uranium iridium silicide UIrSi (Pnma, orthorhombic)
functional: DFT (PBEsol)
ρ_calc: 15.47 g/cm3
Fermi-level density of states: 1.23 per eV per atom

BeP₂O₆ (Ibam, orthorhombic)
functional: PBE0
formation energy per atom: -2.41 eV per atom

sodium zirconium chloride Na₂ZrCl₆ (P2₁/c, monoclinic)
functional: r2SCAN meta-GGA
net magnetization: 0.00 μB/atom

strontium manganese oxide SrMn₂O₄ (Ama2, orthorhombic), transition: Néel
functional: r²SCAN+U+rVV10 fit to orders, Monte Carlo
antiferromagnetic ordering temperature T_N by total-energy mapping: 68 K

MnC₂O₅ (Fd3̄m, cubic)
functional: r²SCAN+U+rVV10
net magnetization: 0.62 μB/atom

Co₂FeO₃F (C2/m, monoclinic)
functional: r²SCAN+U+rVV10
maximum magnetic moment on an individual atom: 4.00 μ_B
volume magnetization μ_0M: 0.76 T
FM stabilisation energy against the most favourable competing order: -70 meV per magnetic atom

Sr-Ca-Ni compound Sr₉Ca₉Ni₂ (R3m, rhombohedral)
functional: r2SCAN meta-GGA
formation energy per atom: 0.01 eV per atom

Li5Cu9S9 (P3m1)
functional: r2SCAN meta-GGA
formation energy per atom: -0.65 eV per atom

thallium scandium zirconium sulfide TlScZrS₆ (C2/m, monoclinic)
functional: HSE06 hybrid DFT
theoretical band gap E_g: 1.87 eV

Zr₂TaC₂H₂ (R3̄m, rhombohedral)
functional: DFT (PBE)
net magnetization: 0.00 μB/atom

NiMnS2 (R-3m)
functional: r2SCAN meta-GGA
maximum magnetic moment on an individual atom: 4.19 μ_B
volume magnetization μ_0M: 0.56 T
FM stabilisation energy against the most favourable competing order: 2 meV per magnetic atom

lithium copper oxide LiCuO₂ (R3̄m, rhombohedral)
functional: r2SCAN meta-GGA
net magnetization: 0.00 μB/atom